{"formula": "Al3PdCa2", "sg": "P63/mmc", "case": "point defect Na_Ca, substitution level 1/12", "xc": "LDA", "remark": "doubtful: it includes the strain energy of another functional's geometry", "substitution energy [eV]": 0.99}
{"formula": "wolframite-type TaScO4", "case": "point defect Mo_Ta, substitution level 1/4", "xc": "LDA", "remark": "doubtful: it includes the strain energy of another functional's geometry", "substitution energy [eV]": 4.14}
{"formula": "InZn2AgSr", "sg": "C2", "case": "point defect Pd_Ag, substitution level 1/5", "xc": "PET-MAD-S 1.6 (machine-learned potential)", "substitution energy [eV]": -0.85}
{"formula": "Y4SiGeS2", "sg": "I-4m2", "case": "point defect As_Ge, substitution level 1/4", "xc": "SOGGA", "remark": "doubtful: it includes the strain energy of another functional's geometry", "substitution energy [eV]": -1.52}
{"formula": "stannite SnHgCu2Se4", "case": "point defect B_Sn, substitution level 1/4", "xc": "PBEsol", "substitution energy [eV]": 1.19}
{"formula": "delafossite GaAgO2", "sg": "R-3m", "case": "point defect Al_Ag, substitution level 1/7", "xc": "LDA", "remark": "doubtful: it includes the strain energy of another functional's geometry", "substitution energy [eV]": -1.19}
{"formula": "TiRhCoSn", "sg": "F-43m", "case": "Ga substituting for Sn, 1 in 8", "xc": "MACE-MPA-0 (machine-learned potential)", "remark": "not the ground state", "substitution energy [eV]": -0.65}
{"formula": "Sr2AgCu3As4", "sg": "C222", "case": "Li substituting for Cu (4-fold site), 1 in 9", "xc": "PBEsol", "substitution energy [eV]": -1.14}
{"formula": "CuMoZr2", "sg": "Fm-3m", "case": "vanadium substituting for Mo, substitution level 1/8", "xc": "PBEsol", "remark": "doubtful", "substitution energy [eV]": 0.48}
{"formula": "infinite-layer CuCaO2", "case": "point defect Rh_Cu, substitution level 1/8", "xc": "r²SCAN+D3(BJ)", "substitution energy [eV]": 0.55}
{"formula": "Al2Ta3C", "sg": "P4132", "case": "point defect Sn_Al, substitution level 1/8", "xc": "PBEsol", "remark": "doubtful", "substitution energy [eV]": 1.02}
{"formula": "HfTiNiSi2", "sg": "I-4m2", "case": "Nb substituting for Hf, 1 in 5", "xc": "PET-OMAD-S+D3(BJ) (machine-learned potential)", "substitution energy [eV]": 1.03}
{"formula": "tetragonal PbTiO3", "sg": "P4mm", "case": "Cd substituting for Ti, 1 in 8", "xc": "PBEsol", "substitution energy [eV]": 8.83}
{"formula": "L12 TaCo3", "sg": "Pm-3m", "case": "Sr substituting for Ta, 1 in 8", "xc": "r²SCAN+rVV10", "substitution energy [eV]": 5.57}
{"formula": "InSiTe3", "sg": "P-31m", "case": "point defect Mo_Te, substitution level 1/18", "xc": "HSE06", "remark": "doubtful: it includes the strain energy of another functional's geometry", "substitution energy [eV]": 3.26}
{"formula": "β-MoSi2", "sg": "P6222", "case": "Hf substituting for Mo, 1 in 9", "xc": "PET-OMAD-S (machine-learned potential)", "substitution energy [eV]": 0.36}